Calculated properties

crystal & case & functional & shortest adsorbate–surface Al–Ru distance [angstrom] \\
\hline
AlCl3 adsorbed on bare Ru(10-10) & coverage 1.09 per nm², intact & rev-vdW-DF2 & 2.42 \\